{"compound": "monoclinic cesium rubidium thallium fluoride (Cs2RbTlF4)", "space_group": "P2/m", "method": "DFT (r2SCAN)", "rubidium electric field gradient (Vzz) [×10²¹ V/m²]": 2.96, "EFG asymmetry parameter η at the Rb site": 0.25, "Rb quadrupolar coupling constant CQ (absolute value) [MHz]": 9.55, "highest ν_NQR(Rb) [MHz]": 4.82, "thallium electric field gradient (Vzz) [×10²¹ V/m²]": 3.22, "EFG asymmetry parameter η at the Tl site": 0.07}
{"compound": "monoclinic Ca-La-Ni compound Ca3LaNi2", "space_group": "C2/m", "method": "r²SCAN+rVV10", "unscreened plasma frequency [eV]": 2.07, "rms electron group velocity at EF [×10⁵ m/s]": 2.35, "figure of merit ρ0λ [×10⁻¹⁶ Ω m²]": 30.1, "minimum unscreened plasma frequency [eV]": 1.86, "maximum Drude plasma frequency [eV]": 2.20, "ρλ product along the best axis [×10⁻¹⁶ Ω m²]": 27.2}
{"compound": "rhombohedral Sc-Ir-Ga compound Sc3Ir4Ga", "space_group": "R-3m", "method": "DFT (r2SCAN)", "calculated band gap including spin-orbit coupling [eV]": 0.00}
{"compound": "BaLa2ScO5", "space_group": "Immm", "method": "DFT (r2SCAN)", "elastic stiffness constant C44 [GPa]": 47.1, "elastic stiffness constant C55 [GPa]": 70.6, "elastic stiffness constant C66 [GPa]": 48.9}
{"compound": "HfTi4Nb2", "space_group": "R-3m", "method": "DFT (r2SCAN)", "elastic stiffness constant C11 [GPa]": 149, "elastic stiffness constant C12 [GPa]": 113, "elastic stiffness constant C13 [GPa]": 83.3, "elastic stiffness constant C33 [GPa]": 178, "elastic stiffness constant C44 [GPa]": 25.1, "elastic stiffness constant C14 [GPa]": -3.5}
{"compound": "monoclinic manganese nickel phosphide (MnNiP4)", "space_group": "P2/m", "method": "DFT (r2SCAN)", "shear elastic modulus [GPa]": 135, "E [GPa]": 320, "Poisson's ratio": 0.18, "crystal density [g/cm3]": 5.02, "bulk modulus −V(∂P/∂V) [GPa]": 164, "Ranganathan–Ostoja-Starzewski anisotropy index": 0.71}
{"compound": "monoclinic lanthanum chromium americium oxide (LaCr4Am3O12)", "space_group": "Pm", "method": "r²SCAN+U", "calculated band gap Eg [eV]": 0.4}
{"compound": "Ni6Ge2H", "space_group": "Fm-3m", "method": "DFT (r2SCAN)", "nickel electric field gradient (Vzz) [×10²¹ V/m²]": -3.31, "EFG asymmetry parameter η at the Ni site": 0.00, "Ni quadrupolar coupling constant CQ (absolute value) [MHz]": 13.0, "highest ν_NQR(Ni) [MHz]": 6.49, "germanium electric field gradient (Vzz) [×10²¹ V/m²]": 0.00, "hydrogen electric field gradient (Vzz) [×10²¹ V/m²]": 0.00}